Calculated properties

- PbI2 (space group Cmce): DFT (PBE) magnetization M 0.0 μB/atom
- cubic Mn2 Po4 Zn1 (space group Fd$\bar{3}$m): r2SCAN meta-GGA mean atomic volume 30 Å3/atom
- monoclinic B4 Ba2 O10 Zr1 (space group C2): r2SCAN meta-GGA magnetization M 0.0 μB/atom
- Tl2PbOF2 (space group P4/nmm): r2SCAN+rVV10 crystal density 8.83 g/cm³, energy relative to competing phases 16 meV/atom, cohesive energy (E$_{coh}$) 3.74 eV/atom
- hexagonal C2 O2 P1 Ta4 (space group P6$_{3}$/mmc): r2SCAN+rVV10 mean atomic volume 12 Å3/atom
- orthorhombic Hf$_{2}$TiVMo$_{2}$ intermetallic (space group P222$_{1}$): DFT (PBE) shear modulus G 35 GPa, Young's modulus E 97 GPa
- α-CoV$_{2}$O$_{6}$ (space group C2/m): r2SCAN+U crystal density 4.24 g/cm³, energy relative to competing phases -17 meV/atom
- tetragonal Rb$_{2}$FeTiO$_{4}$ (rubidium iron titanium oxide) (space group I$\bar{4}$): r2SCAN+U crystal density 4.11 g/cm³
- orthorhombic Ba$_{5}$Ti$_{3}$O$_{11}$ (barium titanium oxide) (space group Amm2): HSE06 hybrid DFT theoretical band gap 3.6 eV
- rhombohedral B3 Lu1 O6 (space group R3): r2SCAN meta-GGA formation enthalpy -2.8 eV/atom
- tetragonal Bi1 I4 O4 Y3 (space group P4mm): r2SCAN+rVV10 formation enthalpy -2.6 eV/atom
- tetragonal As1 Co2 F1 O4 (space group I4$_{1}$/amd): r2SCAN+rVV10 mean atomic volume 12 Å3/atom